Calculated properties

Calculations on CuAg3Cd2Si2S4Te4 [C2] with GGA-PBEsol yield a formation energy from the elements of -0.26 eV atom⁻¹.